Computed values

Within optB88-vdW, Zn₃GaO₄ [I4̄2m, tetragonal] is found to have a density of states within about 0.2 eV of the Fermi energy of 0.101 states/eV per atom.
Within r2SCAN, B3As2Sb [P3m1] (-0.75% biaxial strain in the (10-10) plane) is found to have a calculated VBM–CBM gap of 0.78 eV.
Within PET-OMAD-S (machine-learned potential), Ga3Al2P2Sb3 [R3m] (+1% biaxial strain in the (0001) plane) is found to have a lowest zone-center optical phonon frequency (negative if imaginary) of 34.18 1/cm.
Mg3ZnSi4O12 [C2] was studied in HSE06, where its calculated VBM–CBM gap equals 6.06 eV.
Within r²SCAN+D3(BJ), Ga3Al3TeSe2S3 [P31m] is found to have an a of 6.449 Å, a unit-cell parameter c of 8.082 Å, a D_calc of 3.833 g cm⁻³, an average nearest-neighbor distance of 2.405 Å, a min. Al–1NN distance of 2.347 Å and a largest Al–ligand distance in the first coordination shell of 2.470 Å.
PdCo8 [I4/mmm] was studied in PET-OMat-S (machine-learned potential), where its G_Hill equals 88.27 GPa, its polycrystalline Young's modulus (Hill) equals 226.3 GPa, its elastic tensor component C11 equals 315.4 GPa, its elastic tensor component C12 equals 65.40 GPa, its elastic tensor component C13 equals 138.3 GPa and its elastic tensor component C33 equals 241.6 GPa.
Ta₂Ir [I4/mcm, tetragonal] was studied in PBEsol, where its calculated VBM–CBM gap equals 0.00 eV.
Within TM, Si4GeSn3 [P-43m] (remark: doubtful: the gap is so narrow that the bands may be crossed or inverted) is found to have a calculated VBM–CBM gap of 0.10 eV.
CuNi₂Al₃ [P4/mmm, tetragonal] was studied in WC, where its density of states within about 0.2 eV of the Fermi energy equals 0.318 states/eV per atom.
Within r2SCAN, CsHO [Cmc2₁, orthorhombic] (lattice fixed to that of RbHO) is found to have a lowest zone-center optical phonon frequency (negative if imaginary) of 77.07 1/cm, an average electronic part of the relative permittivity of 3.092 and an isotropically averaged refractive index n(λ → ∞) of 1.758.
Hf2PbGeO8 [Cmm2] was studied in TASK, where its reciprocal of the direction-averaged inverse hole effective mass equals 1.915 m_0.
Sn₂Si₃C₃ [Pm, monoclinic] (+1% (100) biaxial strain, out-of-plane dimension fixed) was studied in PET-MAD-S 1.6 (machine-learned potential) (remark: without LO-TO splitting), where its highest Γ-point phonon frequency equals 1067 1/cm.